DFT results

When Ag4PbSI4 (P63mc) is calculated with HSE06 with spin-orbit coupling, the fraction of the CBM spin texture along a single axis (HSE06) is 50 %, the conduction-band-edge spin splitting calculated with HSE06 is 33 meV, the energy gap E_g from the HSE06 hybrid functional with spin–orbit interaction is 1.59 eV, the spin splitting at the top of the valence band with the HSE06 hybrid functional is 0.000 meV, the Rashba spin-orbit coupling parameter at the bottom of the conduction band in HSE06 is 0.65 eV Å and the overall single-axis fraction of the CBM spin texture (HSE06) is 50 %. When Bi2InAlS5 (P3m1, trigonal) is calculated with HSE06 with spin-orbit coupling, the fraction of the CBM spin texture along a single axis (HSE06) is 50 %, the conduction-band-edge spin splitting calculated with HSE06 is 74 meV, the energy gap E_g from the HSE06 hybrid functional with spin–orbit interaction is 0.45 eV, the fraction of the valence-band-edge spin texture along a single axis (HSE06) is 50 %, the spin splitting at the top of the valence band with the HSE06 hybrid functional is 43 meV and the Rashba spin-orbit coupling parameter at the bottom of the conduction band in HSE06 is 1.06 eV Å.